Compound; Symmetry; Case; Method; Remark; Result
BeAg2SnTe4; I-4; -; DFT (PBEsol); -; mean atomic volume 29 Å^3/atom
Ag1 C1 Mn1 Sc2; P4/mmm; +1.5% uniaxial strain along [001], other dimensions held; HSE06 hybrid DFT; -; "N(E) within ~0.4 eV of E_F 0.433 states/eV per atom; largest local spin magnetic moment μ_spin 3.671 μB; strain-induced change in total energy 2.308 meV/atom; axial stress under uniaxial loading (tensile positive) 2.801 GPa"
Sr3PdAs4; Immm; -; BEEF-vdW; -; N(E) within ~0.2 eV of E_F 0.319 states/eV per atom
ScLaSi2; Amm2; -; DFT (PBEsol); -; mean atomic volume 22 Å^3/atom
Al1 O6 Pb2 Ta1; Fm-3m; -; r2SCAN meta-GGA; -; enthalpy of formation -2.5 eV atom⁻¹
InAsO4; Cmcm; -; DD-PBE0; -; calculated smallest direct gap 4.936 eV
Cu2 Ga1 In1 Se2 Te2; C2; -3% biaxial strain in the (001) plane; r2SCAN meta-GGA; without LO-TO splitting; top zone-centre optical mode 231 cm^-1
KSnS3; P-1; -4.5% biaxial strain in the (001) plane; rVV10; -; calculated band gap E_g 1.3 eV
In3AlAs4; I-42m; -; B3LYP; -; calculated band gap E_g 1.2 eV
Al2 Mo3 V6 Zn1; Immm; -; HSE06 hybrid DFT; without LO-TO splitting; top zone-centre optical mode 377 cm^-1
Co5 Ni1 Ti1; P4/mmm; -; EAM (force field); doubtful: it relaxed to a cell whose proportions differ from the given one's by over 8%; mean atomic volume 13 Å^3/atom
ordered Sn0.5Ge0.25Si0.25; Pmm2; -0.75% uniaxial strain along [010]; HSE06 hybrid DFT; -; N(E) within ~0.2 eV of E_F 0.016 states/eV per atom
VSeTe; C2/m; -; PET-OMat-S (machine-learned potential); "doubtful: it relaxed to a cell whose proportions differ from the given one's by over 8%; without LO-TO splitting"; top zone-centre optical mode 308 cm^-1
Al3 Mn1 Rh2; P4/mmm; +3% biaxial strain in the (110) plane; r2SCAN meta-GGA; -; out-of-plane strain normal to (110) -1.887 %
Co1 Mn1 Ta4; I422; -; optB88-vdW; -; mean atomic volume 16 Å^3/atom
Co1 Ge1 Mn2; F-43m; -3% biaxial strain in the (001) plane; rSCAN; doubtful: the run may have ended in a false, metastable or unconverged electronic or spin state; "N(E) within ~0.2 eV of E_F 0.516 states/eV per atom; mean Fermi velocity ⟨v_F⟩ 4.034 10⁵ m/s; spin polarisation of the electronic states near the Fermi level -26.44 %; largest local spin magnetic moment μ_spin 3.726 μB"